* ZnNiMn6C2 (space group Fm-3m, No. 225): DFT (r2SCAN) total magnetic moment per atom 1.98 μB/atom